DFT results

Task: estimate the HSE result for C15 Cr2Ti (+0.5% uniaxial strain along [111]).
Answer: lowest optical phonon at the zone centre (negative if imaginary) 241.6 cm⁻¹

Task: estimate the GGA-PBEsol result for VPb2O4 (space group I4/mmm, tetragonal) (on the lattice of Ba2VO4).
Answer: lowest optical phonon at the zone centre (negative if imaginary) -114.2 cm⁻¹

Q: What does GGA-PBEsol give for TiRu3 (space group P63/mmc) (on the lattice of MoRu3)?
A: The lowest optical phonon at the zone centre (negative if imaginary) is 101.9 cm⁻¹.

Task: estimate the r2SCAN+D3(BJ)-ATM result for ScInRb2S4 (space group P2/m, monoclinic) (on the lattice of Rb2YScS4).
Answer: lowest optical phonon at the zone centre (negative if imaginary) 61.30 cm⁻¹, mean electronic relative permittivity 5.159 and long-wavelength refractive index (mean over directions) 2.271